Simulation summary

Within r2SCAN+rVV10, C6H18SSi2 (space group C2/c) is found to have an electric field gradient (EFG) V_zz at silicon nuclei of 5.51 ×10²¹ V/m², a Si quadrupolar asymmetry parameter η_Q of 0.10, an electric field gradient (EFG) V_zz at sulfur nuclei of -12.1 ×10²¹ V/m², a S quadrupolar asymmetry parameter η_Q of 0.69, a S quadrupolar coupling magnitude of 20.3 MHz and a highest pure quadrupole resonance frequency of sulfur of 10.9 MHz.